First-principles data

compound, space group, method, result, observed
PbTe (lead telluride), P63/mmc, r2SCAN+rVV10 shifted to the HSE06 gap, refractive index at long wavelengths 4.76; electronic permittivity 22.6; refractive index at 589 nm 5.95; birefringence at long wavelengths 1.573; birefringence at 589 nm 0.493; onset of direct absorption at 1 per μm 0.86 eV, "PbTe (Fm-3m): refractive index = 5.5 (at 10600 nm, 298 K), electronic permittivity = 33 (300 K)"
K3 Np1 Sc3 Te8, R-3m, r2SCAN+rVV10 shifted to the HSE06 gap, refractive index at long wavelengths 2.72; electronic permittivity 7.41; refractive index at 589 nm 3.12; birefringence at long wavelengths 0.379; birefringence at 589 nm 0.546; onset of direct absorption at 1 per μm 1.74 eV, -
C7H4N2O2Se, P21, r2SCAN+rVV10 shifted to the HSE06 gap, refractive index at long wavelengths 1.95; electronic permittivity 3.80; refractive index at 589 nm 2.08; birefringence at long wavelengths 0.448; birefringence at 589 nm 0.508; Abbe number 7.0, -
MnO2 (manganese dioxide), P63mc, r2SCAN+U+rVV10 shifted to the HSE06 gap, refractive index at long wavelengths 2.49; electronic permittivity 6.18; refractive index at 589 nm 2.64; birefringence at long wavelengths 0.510; birefringence at 589 nm 0.583; Abbe number 13, MnO2 (phase not stated): refractive index = 2.25 (at 589 nm)
Ca2 Se4 Sn1, Pnma, r2SCAN+rVV10 shifted to the HSE06 gap, refractive index at long wavelengths 2.30; electronic permittivity 5.29; refractive index at 589 nm 2.46; birefringence at long wavelengths 0.123; birefringence at 589 nm 0.164; onset of direct absorption at 1 per μm 2.71 eV, -
MnPtSbO6, C2/c, r2SCAN+U shifted to the HSE06 gap, refractive index at long wavelengths 2.61; electronic permittivity 6.79; refractive index at 589 nm 3.06; birefringence at long wavelengths 0.255; birefringence at 589 nm 0.973; onset of direct absorption at 1 per μm 1.59 eV, -
C8H18Cl4N2O4Pt, P21/c, r2SCAN+rVV10 shifted to the HSE06 gap, refractive index at long wavelengths 1.74; electronic permittivity 3.02; refractive index at 589 nm 1.76; birefringence at long wavelengths 0.085; birefringence at 589 nm 0.094; Abbe number 38, -
Ag3 S4 U1, P2/c, r2SCAN shifted to the HSE06 gap, refractive index at long wavelengths 3.38; electronic permittivity 11.4; refractive index at 589 nm 3.12; birefringence at long wavelengths 0.334; birefringence at 589 nm 0.251; onset of direct absorption at 1 per μm 0.97 eV, -
K2 O3 S1 W1, C2/m, r2SCAN shifted to the HSE06 gap, refractive index at long wavelengths 1.85; electronic permittivity 3.41; refractive index at 589 nm 1.89; birefringence at long wavelengths 0.145; birefringence at 589 nm 0.179; Abbe number 26, -
Br1 Cl4 Li5, C2/m, r2SCAN shifted to the HSE06 gap, refractive index at long wavelengths 1.74; electronic permittivity 3.02; refractive index at 589 nm 1.76; birefringence at long wavelengths 0.001; birefringence at 589 nm 0.001; Abbe number 48, -
O13 P3 Sb3, P21/m, r2SCAN shifted to the HSE06 gap, refractive index at long wavelengths 1.80; electronic permittivity 3.25; refractive index at 589 nm 1.89; birefringence at long wavelengths 0.105; birefringence at 589 nm 0.248; onset of direct absorption at 1 per μm 2.45 eV, -
Au2 Co1 F8, P21/c, r2SCAN+U shifted to the HSE06 gap, refractive index at long wavelengths 1.78; electronic permittivity 3.17; refractive index at 589 nm 1.85; birefringence at long wavelengths 0.294; birefringence at 589 nm 0.346; Abbe number 12, -
Ca2PtO4, Cmmm, r2SCAN shifted to the HSE06 gap, refractive index at long wavelengths 2.02; electronic permittivity 4.08; refractive index at 589 nm 2.08; birefringence at long wavelengths 0.235; birefringence at 589 nm 0.268; Abbe number 24, -
Ba1 Cu1 Pa1 S4, P21/m, r2SCAN shifted to the HSE06 gap, refractive index at long wavelengths 2.92; electronic permittivity 8.54; refractive index at 589 nm 3.16; birefringence at long wavelengths 0.344; birefringence at 589 nm 0.558; onset of direct absorption at 1 per μm 1.60 eV, -
Ge2 O7 Sc1 Tm1, C2, r2SCAN shifted to the HSE06 gap, refractive index at long wavelengths 1.80; electronic permittivity 3.23; refractive index at 589 nm 1.82; birefringence at long wavelengths 0.034; birefringence at 589 nm 0.035; Abbe number 50, -
O14 S2 Te2 Yb2 Zn1, P-1, r2SCAN shifted to the HSE06 gap, refractive index at long wavelengths 1.70; electronic permittivity 2.88; refractive index at 589 nm 1.71; birefringence at long wavelengths 0.067; birefringence at 589 nm 0.071; Abbe number 56, -
Ba1 Bi1 Se3, C2/m, r2SCAN shifted to the HSE06 gap+SOC, refractive index at long wavelengths 3.43; electronic permittivity 11.8; refractive index at 589 nm 3.23; birefringence at long wavelengths 0.957; birefringence at 589 nm 1.907; onset of direct absorption at 1 per μm 1.12 eV, -
O6 Pa1 Sr2 Tl3, C2/m, r2SCAN shifted to the HSE06 gap, refractive index at long wavelengths 2.32; electronic permittivity 5.40; refractive index at 589 nm 2.49; birefringence at long wavelengths 0.035; birefringence at 589 nm 0.066; Abbe number 9.2, -
I2 Sn1 Y2, R-3m, r2SCAN+rVV10 shifted to the HSE06 gap, refractive index at long wavelengths 3.53; electronic permittivity 12.4; refractive index at 589 nm 2.27; birefringence at long wavelengths 0.943; birefringence at 589 nm 1.859; onset of direct absorption at 1 per μm 0.89 eV, -
Am1 Li6 O6, R-3m, r2SCAN shifted to the HSE06 gap, refractive index at long wavelengths 1.88; electronic permittivity 3.55; refractive index at 589 nm 1.95; birefringence at long wavelengths 0.117; birefringence at 589 nm 0.145; onset of direct absorption at 1 per μm 3.15 eV, -
Nd2 Se6 Sm1 Tl3, C2/m, r2SCAN+rVV10 shifted to the HSE06 gap, refractive index at long wavelengths 2.74; electronic permittivity 7.50; refractive index at 589 nm 3.01; birefringence at long wavelengths 0.044; birefringence at 589 nm 0.057; onset of direct absorption at 1 per μm 2.64 eV, -
CuF3 (copper(III) fluoride), Im-3, r2SCAN shifted to the HSE06 gap, refractive index at long wavelengths 2.02; electronic permittivity 4.09; refractive index at 589 nm 2.18; Abbe number 8.4; onset of direct absorption at 1 per μm 3.78 eV; calculated onset above band gap 0.11 eV, -
C10H8Cl2Cu2N2, P21/c, r2SCAN+rVV10 shifted to the HSE06 gap, refractive index at long wavelengths 2.05; electronic permittivity 4.20; refractive index at 589 nm 2.41; birefringence at long wavelengths 0.705; birefringence at 589 nm 1.311; onset of direct absorption at 1 per μm 2.23 eV, -
Bi2 Pb4 S7, R-3m, r2SCAN+rVV10 shifted to the HSE06 gap, refractive index at long wavelengths 3.69; electronic permittivity 13.6; refractive index at 589 nm 4.67; birefringence at long wavelengths 0.087; birefringence at 589 nm 0.003; onset of direct absorption at 1 per μm 1.26 eV, -